First-principles data

single gas-phase pair of neutral Nb and Rh atoms, for the lowest-energy unrestricted determinant found
functional: scalar-relativistic r2SCAN
expectation value of S² at a separation of 0.3 Å: 2.01
expectation value of S² at a separation of 0.35 Å: 2.01
expectation value of S² at a separation of 0.4 Å: 2.18
expectation value of S² at a separation of 0.45 Å: 1.00
expectation value of S² at a separation of 0.5 Å: 6.01
expectation value of S² at a separation of 0.6 Å: 6.01

an isolated pair of neutral Be and Ar atoms, lowest electronic state found, spin-unrestricted
functional: scalar-relativistic r2SCAN
expectation value of S² at a separation of 0.7 Å: 2.01
expectation value of S² at a separation of 0.8 Å: 0.00
expectation value of S² at a separation of 0.9 Å: 0.00
expectation value of S² at a separation of 1 Å: 0.00
expectation value of S² at a separation of 1.1 Å: 0.00
expectation value of S² at a separation of 1.2 Å: 0.00

single gas-phase pair of neutral Mo and Ba atoms, for the lowest-energy unrestricted determinant found
functional: scalar-relativistic r2SCAN
expectation value of S² at a separation of 2.4 Å: 6.35
expectation value of S² at a separation of 2.6 Å: 6.60

single gas-phase pair of neutral Ti and Bi atoms, for the lowest-energy unrestricted determinant found
functional: scalar-relativistic r2SCAN
expectation value of S² at a separation of 0.3 Å: 0.75
expectation value of S² at a separation of 0.35 Å: 0.75
expectation value of S² at a separation of 0.4 Å: 0.76
expectation value of S² at a separation of 0.45 Å: 0.76
expectation value of S² at a separation of 0.5 Å: 0.75
expectation value of S² at a separation of 0.6 Å: 0.76

single gas-phase pair of neutral Ge and Nb atoms, for the lowest-energy unrestricted determinant found
functional: scalar-relativistic r2SCAN
expectation value of S² at a separation of 0.3 Å: 0.76
expectation value of S² at a separation of 0.35 Å: 0.77
expectation value of S² at a separation of 0.4 Å: 0.76
expectation value of S² at a separation of 0.45 Å: 0.75
expectation value of S² at a separation of 0.5 Å: 0.75
expectation value of S² at a separation of 0.6 Å: 0.76

isolated As⁰–As⁰ atom pair, for the lowest-energy unrestricted determinant found
functional: scalar-relativistic r2SCAN
expectation value of S² at a separation of 1.2 Å: 0.00
expectation value of S² at a separation of 1.3 Å: 0.00
expectation value of S² at a separation of 1.4 Å: 0.00
expectation value of S² at a separation of 1.5 Å: 0.00
expectation value of S² at a separation of 1.6 Å: 0.00
expectation value of S² at a separation of 1.8 Å: 0.00

single gas-phase pair of neutral B and Cr atoms, for the lowest-energy unrestricted determinant found
functional: scalar-relativistic r2SCAN
expectation value of S² at a separation of 0.1 Å: 0.75
expectation value of S² at a separation of 0.125 Å: 0.75
expectation value of S² at a separation of 0.15 Å: 0.75
expectation value of S² at a separation of 0.2 Å: 0.75
expectation value of S² at a separation of 0.25 Å: 0.75
expectation value of S² at a separation of 0.3 Å: 0.75

single gas-phase pair of neutral Ti and Pb atoms, for the lowest-energy unrestricted determinant found
functional: scalar-relativistic r2SCAN
expectation value of S² at a separation of 2.2 Å: 6.16
expectation value of S² at a separation of 2.4 Å: 6.06